Simulation summary

| Crystal | Space group | Method | Result |
|---|---|---|---|
| monoclinic Cu2ZnSiTeS3 | Cm, no. 8 | DFT (r2SCAN) | hole mass (along b) 0.37 m_e; hole mass (at 7° from the normal to the ab plane) 1.8 m_e; hole mass (at 7° from a) 4.6 m_e |
| orthorhombic Li2SbBS4 | Pmn2_1, no. 31 | DFT (r2SCAN) | hole mass (along a) 0.12 m_e; hole mass (along b) 2.2 m_e; hole mass (along c) 10 m_e |
| Tl2MnZr2Te6 | C2/m | r²SCAN+rVV10 | hole mass (at 5° from [101]) 0.25 m_e; hole mass (at 15° from [10−1]) 1.2 m_e; hole mass (along b) 1.7 m_e |
| monoclinic Hg3O2Cl2 | P2_1/c, no. 14 | DFT (r2SCAN) | hole mass (at 10° from c) 1.3 m_e; hole mass (along b) 1.5 m_e; hole mass (at 10° from the normal to the bc plane) 4.3 m_e |
| rhombohedral NaLaTeS | R-3m, no. 166 | r²SCAN+rVV10 | hole mass (in the ab plane) 1.6 m_e; hole mass (along c) 5.0 m_e |
| orthorhombic Ba2FeSe3 (barium iron selenide) | Pnma, no. 62 | r²SCAN+rVV10 | hole mass (along c) 5.6 m_e; hole mass (along a) 12 m_e; hole mass (along b) 15 m_e |
| inverse spinel nickel ferrite | P4_122, no. 91 | r²SCAN+U | hole mass (in the ab plane) 1.6 m_e; hole mass (along c) 2.1 m_e |
| tetragonal Ho4Si2O7S3 | I4_1/amd, no. 141 | DFT (r2SCAN) | hole mass (in the ab plane) 2.4 m_e; hole mass (along c) 2.1 m_e |
| Rb2AgPu3O12 | R-3m | DFT (r2SCAN) | hole mass (in the ab plane) 12 m_e; hole mass (along c) 20 m_e |
| K2CdNpS4 | P2/m | r²SCAN+rVV10 | hole mass (along b) 0.91 m_e; hole mass (along a) 1.5 m_e; hole mass (normal to the ab plane) 38 m_e |
| monoclinic C11H11F2NO3 | P2_1, no. 4 | r²SCAN+rVV10 | hole mass (along a) 1.6 m_e |
| tetragonal SrPbTe2 (strontium lead telluride) | P4/mmm, no. 123 | r²SCAN+rVV10 | hole mass (in the ab plane) 0.21 m_e; hole mass (along c) 0.38 m_e |
| monoclinic RbPt3AlO8 (rubidium platinum aluminum oxide) | Cm, no. 8 | DFT (r2SCAN) | hole mass (at 19° from a) 1.8 m_e; hole mass (along b) 3.2 m_e; hole mass (at 19° from the normal to the ab plane) 6.1 m_e |
| trigonal BaCoPuO6 (barium cobalt plutonium oxide) | P-31c, no. 163 | r²SCAN+U | hole mass (in the ab plane) 2.7 m_e; hole mass (along c) 1.9 m_e |
| Ga2Te2Se | Imm2 | r²SCAN+rVV10 | hole mass (along a) 0.28 m_e; hole mass (along c) 0.95 m_e |
| LiMg6ScO8 | P4/mmm | DFT (r2SCAN) | hole mass (in the ab plane) 2.5 m_e; hole mass (along c) 1.7 m_e |